{"formula": "CrTiSi3C5", "sg": "P3m1", "case": "-1% biaxial strain in the (0001) plane", "xc": "HSE06", "computed band-gap energy [eV]": 0.9}
{"formula": "RbKCa2P2", "sg": "P4mm", "xc": "r2SCAN", "lowest optical-branch frequency at the BZ center (negative for an imaginary mode) [cm^-1]": 51.42, "κl,avg (300 K) [W m⁻¹ K⁻¹]": 1.626, "lattice thermal conductivity perpendicular to the c axis at 300 K [W m⁻¹ K⁻¹]": 2.067, "lattice thermal conductivity parallel to c (300 K) [W m⁻¹ K⁻¹]": 0.742, "average κL at 300 K (isotopically pure) [W m⁻¹ K⁻¹]": 1.639}
{"formula": "B2 FeSi", "case": "+3% biaxial strain in the (001) plane, other dimensions held", "xc": "HISS", "energy difference ΔE with respect to the unstrained lattice [meV atom⁻¹]": 39.88, "mean in-plane normal stress in the tension-positive convention [GPa]": 20.55}
{"formula": "Hf2InN", "sg": "R-3m", "xc": "PBEsol", "second-order elastic constant C13 [GPa]": 102.2, "second-order elastic constant C33 [GPa]": 252.9, "second-order elastic constant C44 [GPa]": 76.74, "Drude plasma energy ħω_p averaged over directions [eV]": 4.076, "ab-plane unscreened plasma frequency [eV]": 4.147, "free-carrier plasma energy in the c direction [eV]": 3.930}